Calculated properties

Q: What does r2SCAN + T-matrix and Boltzmann transport give for an oxygen substitutional (OC) in carbon (C) (space group #227) (q = +1, 1 unpaired spin, defect density 1e20 cm⁻³, RTA at 300 K without phonon-carrier scattering) (remark: this method missed its lab check on dopants that give free carriers; leaves out scattering by the defect's spin or reorientation)?
A: The frequency below which phonons carry 50% of the heat is 6.4 THz and the phonon MFP Λ at κ_cum/κL = 50% is 1300 nm.

Q: What does r2SCAN+rVV10 give for Nb grown pseudomorphically on the clean ZrN(100) surface (θ = 2 ML)?
A: The work function, φ is 3.64 eV, the minimum first-layer–substrate N distance is 2.20 Å, the first-layer Bader charge per atom is 0.13 e, the magnitude of the Hirshfeld spin population N↑ − N↓ per atom in the top layer is 0.00 μ_B and the Ed − EF of the surface layer is 0.83 eV.

Task: estimate the r2SCAN+rVV10 on rescaled r2SCAN geometries result for sulfur at an interstitial site (S_{i}) in IrAl (space group #221) (energetically preferred site, S with 2 Al and 3 Ir neighbors, H2S as the S source, H2 released) (remark: not checked against measurements; the real crystal is probably full of vacancies, unlike this ideal one; the small cell strains the interstitial, raising its energy).
Answer: heat of solution without zero-point correction 6.99 eV and solution energy including r2SCAN zero-point energy 6.93 eV

Task: estimate the RPBE ΔSCF on r2SCAN+rVV10 geometries result for a C atom (in C8H8O2Ru; bonded to H, 2 C and Ru; one of 4 alike) of reacted tricarbonyl(1,3-cyclohexadiene)ruthenium (split into C8H8O2Ru (on W) and CO (on W)) on pristine tungsten (110) substrate (adsorbed at an areal density of 0.88/nm²) (remark: its lab check passed, but had no case like this; other products may be lower).
Answer: C 1s core-level binding energy relative to EF (calibrated against one experimental peak) 283.72 eV

Q: What does r2SCAN on r2SCAN+rVV10 geometries give for one Kr atom in a-HfO2 (most stable location in one simulation box, center-to-nearest-atom distance in undisturbed glass: 0.72 Å, shortest contact: Kr···O 2.62 Å) (remark: not checked against measurements; a learned potential made the glass; bonds of the glass change)?
A: The E_sol (vs. free gas, < 0 if bound) is 2.49 eV.

Q: What does CCSD(T)//ωB97X-D3(BJ) give for the insertion channel of the gas-phase SiF2 + ScCl3 reaction leading to Sc(SiClF2)Cl2 (remark: the same calculation in ωB97M-V missed its lab check on transition metals' reaction enthalpies; the bond is only partly broken in the product)?
A: The ΔHr(T = 298 K) is -72.3 kJ/mol.

Q: What does r2SCAN give for the (111) interface with fcc Cu below and fcc Ir above (3 small configurations sampled and the lowest in energy kept, lower crystal first, 2D unit cells matched 13:12, largest strain 1.7%, 16° between the crystals' close-packed rows, about 50% of each interface plane's atoms randomly swapped with the other's) (remark: this method missed its lab check; the mixing is imposed, and needn't be stable)?
A: The work of adhesion between Cu (bottom) and Ir (top), including the demixing energy is 3.12 J/m².

Q: What does ωB97X-D3(BJ) give for the gas-phase protolysis TaF5 + HI → TaF4I + HF?
A: The distance between the newly bonded Ta and I atoms in the first product is 2.60 Å, the Mayer bond order of the first product's new tantalum–iodine bond is 1.23, the Hirshfeld atomic charge of tantalum in product 1 is 0.86 e, the length of the newly formed H–F bond in the second product is 0.93 Å and the Mayer bond order between the newly bonded H and F atoms in the second product is 0.97.

Q: What does r2SCAN ΔSCF on r2SCAN+rVV10 geometries give for a surface Al atom (bonded to 3 O, and to O of the adsorbate; 0.3 Å above the adsorbate-free surface's top heavy atom) beside intact adsorbed Si(OEt)4 on pristine α-Al2O3(0001) (adsorbed at an areal density of 0.73/nm²) (remark: its lab check passed, but had no case like this)?
A: The Al 2p3/2 core-level shift with respect to the substrate line is -0.12 eV, the Al 2p3/2 XPS shift due to initial-state effects, measured from the substrate's own peak is -0.47 eV and the final-state relaxation term in BE(Al 2p3/2) − BE(substrate Al 2p3/2) is 0.35 eV.

Task: estimate the ωB97X-D3(BJ) result for gaseous FCN⁺ (doublet, cation of: cyanogen fluoride).
Answer: harmonic vibrational wavenumber (mode 1 of 4, in increasing order) 419 cm-1, harmonic vibrational wavenumber (mode 2 of 4, in increasing order) 487 cm-1, harmonic vibrational wavenumber (mode 3 of 4, in increasing order) 1186 cm-1 and harmonic vibrational wavenumber (mode 4 of 4, in increasing order) 2234 cm-1

Task: estimate the DD-PBE0 on HSE06 geometries result for the hydrogen-iron pair (H_{i}–Fe_{i}) in silicon-I (charge +1, spin 1, about Cs symmetry, nucleus: Si with 1 H at 1.72 Å, 1 Fe at 2.30 Å and 4 Si at 2.35 to 2.55 Å, 2.3 Å from the atom with the most spin).
Answer: Voronoi spin population of the atom -0.004 electrons

Q: What does rev-vdW-DF2//r2SCAN+rVV10 give for the removal of one surface atom as Ir(g) on bare Ir(111) following sulfur adsorption, 1.3 × 10¹⁴ cm⁻² S added (0.76 nm² supercell) (remark: not checked against measurements; an upper bound)?
A: The minimum removal energy over the sites sampled, any ligands coming from the surface is 9.69 eV.

Q: What does transition-state theory on ωB97M-V//r2SCAN+rVV10 give for the reaction Mo(C6H6)* + H2 → MoH(C6H6)* + H* (with that H on an atom that held the fragment, with further changes of bonds) on amorphous Si3N4 with 4.3 NH2 and 4.3 NH per nm², carrying the product of Mo(C6H6)2 → Mo(C6H6)* + C6H6 (1.16 nm² cell, gas at 10 Pa) (remark: not checked against measurements; a lower path may exist; includes a rearrangement of the surface; its edge-sharing tetrahedra may be unusually reactive; one patch of a glass that a learned potential made; other bonds change too; the adsorbed molecule has a nearly broken bond; the precursor's own reaction is doubtful; the product can fall back, so it assumes a further step that takes 1 s; the slab has a lower form)?
A: The log10 of the site-normalized net reaction rate in s⁻¹ at 150 °C, with competing channels neglected is -16.5, the log10 of the site-normalized net reaction rate in s⁻¹ at 250 °C, with competing channels neglected is -13.5, the log10 of the site-normalized net reaction rate in s⁻¹ at 350 °C, with competing channels neglected is -13.0 and the log10 of the site-normalized net reaction rate in s⁻¹ at 450 °C, with competing channels neglected is -12.7.

Q: What does rev-vdW-DF2 give for Al-terminated γ-TiAl(110) bearing a CHC adlayer (supercell area of 1.37 nm²) (remark: not checked against measurements; the surface itself rearranges; at best metastable in rev-vdW-DF2)?
A: The mean energy of formation per adsorbate from CH4(g) and H2(g) at 11.7 per nm² is 3.12 eV.

Task: estimate the transition-state theory on r2SCAN+rVV10 result for the reaction [C4H9S]* + HfCl4 → Cl* + [C4H9S]HfCl3* at a full inhibitor layer of butanethiol (bound by BuSH + OH* → C4H9S* + H2O; 2.7 per nm²), less one molecule per cell, on amorphous TiO2 surface with an OH density of 4.1 nm⁻² (surface cell area 1.46 nm², p = 10 Pa) (remark: not checked against measurements; from a constrained structure, not a true saddle; one patch of a glass that a learned potential made; the constraint may raise the top; the top lies beyond the product, and no barrier on the way was located; with estimated vibrations).
Answer: log10 of the first-order pre-exponential factor for reaction of the adsorbed species in s⁻¹ at 250 °C 13.1

Q: What does rev-vdW-DF2 give for pseudomorphic Al on Pt(110) (remark: the same calculation in r2SCAN+rVV10 missed its lab check on wetting)?
A: The energy per atom to add ML 3, referenced to strain-free bulk metal is -0.29 eV.